Computed values

| Formula | Symmetry | Case | Theory | Remark | Result |
|---|---|---|---|---|---|
| ordered Rb0.4K0.6Cl | #12 | biaxially strained by +1.2% in the (010) plane | WC | - | harmonic mean of the directional hole effective masses 1.311 m0; strain energy per atom 0.971 meV/atom; average in-plane normal stress (+ tensile, − compressive) 0.464 GPa |
| Te2MoO9 | #65 | - | HSE06@PBE | - | calculated smallest valence-to-conduction band gap at the same k-point 2.677 eV |
| lithium tantalum oxide Li7TaO6 | #146 | uniaxial strain ∥ [0001]: +4.5% | rev-vdW-DF2 | - | calculated smallest valence-to-conduction band gap at the same k-point 4.817 eV |
| sodium platinum vanadium oxide Na2PtVO4 | #12 | - | DFT (PBE) | - | atomic volume 13.8 Å^3/atom |
| Ba4Ca3Mg13Ni4 intermetallic | #83 | - | DFT (PBE) | - | formation enthalpy -0.02 eV per atom |
| indium(III) bromide (InBr3) | - | isolated sheet | DFT (r2SCAN) | - | electron affinity (EA) 4.12 eV |
| CaGaSiH | P3m1 | on the lattice of CaGaGeH | DFT-LDA | - | lowest q = 0 optical phonon frequency ν_opt (minus sign if imaginary) 159.4 cm^-1 |
| potassium lithium telluride KLiTe | #129 | under biaxial strain of +2% in the (001) plane, other dimensions fixed | DFT (PBE) | without LO-TO splitting | top zone-centre optical mode 312 cm^-1 |